Within r²SCAN, a (100)-oriented surface of AuMgCa4 (F-43m) (terminated by 4 Ca over Ca and, on the other side, terminated by Ca over 2 Ca) is found to have a mean surface energy of 0.66 J/m² and a mean tensile surface stress averaged over directions of 0.5 N/m.
A (001)-oriented surface of Mn5Ge (Cmmm) (terminated by 3 Mn over Mn2Ge and, on the other side, terminated by Mn2Ge over 3 Mn) was studied in r²SCAN, where its mean surface energy equals 1.46 J/m² and its mean tensile surface stress averaged over directions equals 0.8 N/m.
Within r²SCAN, a (10-11)-oriented surface of Ru3TiBa4O12 (R-3m) (terminated by Ti over Ba and, on the other side, terminated by Ba over O) is found to have a mean surface energy of 1.13 J/m² and a mean tensile surface stress averaged over directions of 0.0 N/m.
A (101)-oriented surface of GaRh2YCa (Imm2) (terminated by half a layer of Ga over Y and, on the other side, terminated by half a layer of Ga over Ca) was studied in r²SCAN, where its mean surface energy equals 1.33 J/m² and its mean tensile surface stress averaged over directions equals 2.0 N/m.
Within r²SCAN, a (10-11)-oriented surface of CaCu5-type Pt5Nd (terminated by half a layer of Pt over Pt and Pt and, on the other side, terminated by half a layer of Pt over NdPt2) is found to have a mean surface energy of 1.84 J/m² and a mean tensile surface stress averaged over directions of 1.9 N/m.
A (100)-oriented surface of W2MnSe2S4 (Pc) (terminated by Se over Mn and, on the other side, terminated by S over W, S and S) was studied in r²SCAN+rVV10, where its mean surface energy equals 0.19 J/m², its cleavage energy equals 23.6 meV/Å² and its mean tensile surface stress averaged over directions equals 0.1 N/m.
The (110) surface of Cu2O3 (Cmmm) (ending in O over O and 2 Cu and, on the other side, ending in O over 2 Cu) was studied in r²SCAN, where its mean surface energy equals 0.84 J/m² and its mean tensile surface stress averaged over directions equals 3.5 N/m.
Within r²SCAN, the (101) surface of SrNb4O6 (P4/mmm) (ending in Sr (out of SrNb) over O (out of NbO2) and NbO2 and, on the other side, ending in NbO (out of NbO2) over Nb (out of SrNb), NbO2 and SrNb) is found to have a mean surface energy of 1.51 J/m² and a mean tensile surface stress averaged over directions of 2.2 N/m.
The (010) surface of Sn4Te3Se (Cmmm) (ending in Sn2TeSe over Sn2Te2 and, on the other side, ending in Sn2Te2 over Sn2TeSe) was studied in r²SCAN+rVV10, where its mean surface energy equals 0.33 J/m² and its mean tensile surface stress averaged over directions equals -0.2 N/m.
A (0001)-oriented surface of AuAgBa2P2 (P-6m2) (terminated by half a layer of Ba over AgP and, on the other side, terminated by half a layer of Ba over AuP) was studied in r²SCAN+rVV10, where its mean surface energy equals 1.05 J/m² and its mean tensile surface stress averaged over directions equals 0.6 N/m.
Within r²SCAN, the (010) surface of TaPt3 (Pmmn) (ending in 2 Pt over TaPt and, on the other side, ending in TaPt over 2 Pt) is found to have a mean surface energy of 2.52 J/m² and a mean tensile surface stress averaged over directions of 2.1 N/m.
Within r²SCAN+rVV10, a (0001)-oriented surface of ZnPtSrBa (R3m) (terminated by Ba over PtZn and, on the other side, terminated by Sr over PtZn) is found to have a mean surface energy of 0.32 J/m², a cleavage energy of 40.0 meV/Å² and a mean tensile surface stress averaged over directions of -0.1 N/m.
Within r²SCAN, a (010)-oriented surface of Rh2RuCoLa8 (P2/m) (terminated by La2Co over La2Rh and, on the other side, terminated by La2Rh over La2Ru) is found to have a mean surface energy of 0.94 J/m² and a mean tensile surface stress averaged over directions of 0.9 N/m.
A (33-1)-oriented surface of Al2GaP3 (Cc) (terminated by Al2GaP3 over Al2GaP3) was studied in r²SCAN, where its mean surface energy equals 1.00 J/m², its empty surface states below conduction bottom equals 0.46 eV and its mean tensile surface stress averaged over directions equals 0.6 N/m.
Within r²SCAN+rVV10, a (10-11)-oriented surface of BiMg3Sb (P3m1) (terminated by Mg over Sb and, on the other side, terminated by Mg over Bi) is found to have a mean surface energy of 0.49 J/m² and a mean tensile surface stress averaged over directions of 0.8 N/m.
The (601) surface of V12O29 (C2/m) (ending in O over VO (out of VO3), O (out of VO), half a plane of O, VO, 4 O (out of 7 O), V, half a plane of O, V (out of VO) and V and, on the other side, ending in O (out of VO) over half a plane of O, VO, 3 O (out of 7 O), V, half a plane of O, V (out of VO), V, O, VO, O, 2 O (out of VO3), 2 O, VO3 and VO) was studied in r²SCAN, where its mean surface energy equals 0.34 J/m² and its mean tensile surface stress averaged over directions equals 0.9 N/m.